DFT results

PET-OMat-S (machine-learned potential) gives a neutral antimony monovacancy in AuInNi2Sb (P3m1, trigonal) (45-atom supercell, elemental reference states) a formation enthalpy of 1.9 eV.